First-principles data

1. the reaction SiHOCH(CH3)2* → CH3CH(CH3)O* + SiH* on Si/Ti-terminated C54-TiSi2(131) (axes a < b < c): r2SCAN+rVV10//rev-vdW-DF2 (remark: not checked against measurements) reaction energy with each species adsorbed separately -0.30 eV
2. loss of one H atom from adsorbed CH3N(CH3)CH2CH to the surface, forming CH3N(CH3)CHCH* and H*, on Al-terminated NiAl(100): rev-vdW-DF2 (remark: not checked against measurements) reaction energy with each species adsorbed separately -0.37 eV